DFT results

Task: estimate the PBEsol result for tellurium-doped HfO2, monoclinic P21/c polymorph, 12.5% cation-site doping (stress-free, Hf28Te4O64 SQS supercell, one configuration) (remark: not checked against measurements).
Answer: shortest pseudocubic lattice parameter 5.142 Å, intermediate pseudocubic lattice constant 5.179 Å and longest pseudocubic axis 5.341 Å

Task: estimate the scalar-relativistic MP2 result for a pair of neutral P and V atoms in vacuum (lowest electronic state found, head-on collision, vs. center-of-mass energy) (remark: not checked against measurements).
Answer: distance of closest approach at 3000 eV 0.2954 Å

Task: estimate the HISS result for an N dangling bond (backed by two Si) with S in place of the N near the interface of SiO2 on Si3N4 (depth in a-Si3N4 = 6.0 Å, relative to interface 2) (remark: one site in one model; the glass itself may hold the carrier; the same calculation in HSE06 missed its lab check).
Answer: (+2/+1) charge transition level above the VBM of amorphous Si3N4 0.53 eV and (+1/0) charge transition level above the VBM of amorphous Si3N4 0.55 eV

Task: estimate the HSE06 ΔSCF on r2SCAN+rVV10 geometries result for an F atom (in F2Hf; bonded to Hf; one of 2 alike) of reacted HfF4 (split into F2Hf (on O) and 2 × F (on Si)) on dehydrated a-SiO2 (strained, exposed Si sites, 1.4 free OH nm⁻²) (adsorbed at an areal density of 0.69/nm²) (remark: not checked against measurements; one small patch, and a learned potential made the glass; the surface is metastable, as it has a lower form; other products may be lower).
Answer: E_B(F 1s) − E_B(F 1s, F bonded to Hf in HfF4 gas) -1.70 eV

Task: estimate the harmonic transition-state theory on rev-vdW-DF2 result for the bond-breaking step HCOOH* → HCOO* + H* on chlorine-precovered molybdenum (110), 8.9 Cl nm⁻² (1.12 nm² of surface per periodic cell) (remark: this method missed its lab check on clean surfaces' barriers; the layer rearranges into a higher form than its reference, and a lower one may exist).
Answer: log10 of the forward rate constant in s⁻¹ at 200 °C 6.9, log10 of the forward rate constant in s⁻¹ at 300 °C 7.5, log10 of the forward rate constant in s⁻¹ at 400 °C 8.0 and log10 of the reverse rate constant in s⁻¹ at 300 °C, per site at unit coverages 6.8

Task: estimate the harmonic transition-state theory on RPBE//rev-vdW-DF2 result for Mo(NH3)Cl* rearrangement to Mo(HCl)(NH2)* over Mo/N-terminated β-Mo2N(001) (remark: only an estimate, as no saddle converged).
Answer: log10 of the forward rate constant in s⁻¹ at 200 °C -6.1, log10 of the forward rate constant in s⁻¹ at 300 °C -2.7, log10 of the forward rate constant in s⁻¹ at 400 °C -0.2 and log10 of the reverse rate constant in s⁻¹ at 300 °C 10.7

Task: estimate the PBEsol + Landauer transport result for the (501)[010] symmetric tilt grain boundary in θ-CuAl2 (remark: the same calculation in r2SCAN missed its lab check on pure metals' clean boundaries; may include another fault beside the boundary).
Answer: RA product 0.986 fΩ m², mean electron reflection probability 48.8 % and areal Landauer conductance 0.4954 ×10¹⁵ S/m²

Q: What does HSE06 give for the point defect W(i) in ceria (ceric oxide) (remark: this charge state isn't settled)?
A: The nearest-neighbour W–O distance, charge state +6 is 1.82 Å, the nearest-neighbour W–O distance, charge state +4 is 2.12 Å, the nearest-neighbour W–O distance, charge state +3 is 2.16 Å and the nearest-neighbour W–O distance, charge state +2 is 2.19 Å.